At the DFT (r2SCAN) level, Mg6Sc7Ti5S24 (P-3m1) shows a rigidity modulus of 29 GPa and a modulus of elasticity in tension of 78 GPa.

According to DFT (r2SCAN), Ca2TiReO6 (P-1) has a rigidity modulus of 95 GPa and a modulus of elasticity in tension of 241 GPa.

At the r2SCAN+U level, TiV2O5 (Cc) shows a rigidity modulus of 92 GPa and a modulus of elasticity in tension of 240 GPa.

According to r2SCAN+rVV10, RbBC8 (Pm) has a rigidity modulus of 66 GPa and a modulus of elasticity in tension of 162 GPa.

At the DFT (r2SCAN) level, LaBiFe2O6 (Pmn21) shows a rigidity modulus of 69 GPa and a modulus of elasticity in tension of 179 GPa.

According to r2SCAN+U, LiMnO2 (I41/a) has a rigidity modulus of 78 GPa and a modulus of elasticity in tension of 191 GPa.

At the r2SCAN+rVV10 level, Hg2GeSiAs4 (I-4) shows a rigidity modulus of 33 GPa and a modulus of elasticity in tension of 84 GPa.

According to r2SCAN+rVV10, InGaSe2 (Pm) has a rigidity modulus of 17 GPa and a modulus of elasticity in tension of 43 GPa.

According to DFT (r2SCAN), Ga3VO7 (C2) has a rigidity modulus of 77 GPa and a modulus of elasticity in tension of 196 GPa.

According to r2SCAN+U, LuCu3O4 (Pm-3n) has a rigidity modulus of 51.1 GPa and a modulus of elasticity in tension of 140 GPa.

According to DFT (r2SCAN), Ru2P (Fm-3m) has a rigidity modulus of 51 GPa and a modulus of elasticity in tension of 143 GPa.

At the DFT (r2SCAN) level, Mo2Re2H3 (P-3m1) shows a rigidity modulus of 194 GPa and a modulus of elasticity in tension of 484 GPa.

At the r2SCAN+rVV10 level, BaY2Te4 (C2/m) shows a rigidity modulus of 18 GPa and a modulus of elasticity in tension of 45 GPa.

According to DFT (r2SCAN), Mg2NbN3 (C2/c) has a rigidity modulus of 151 GPa and a modulus of elasticity in tension of 361 GPa.

According to r2SCAN+U, Cr2WO5 (C2/c) has a rigidity modulus of 95 GPa and a modulus of elasticity in tension of 246 GPa.

At the DFT (r2SCAN) level, Ti3Mn2C (R32) shows a rigidity modulus of 73 GPa and a modulus of elasticity in tension of 184 GPa.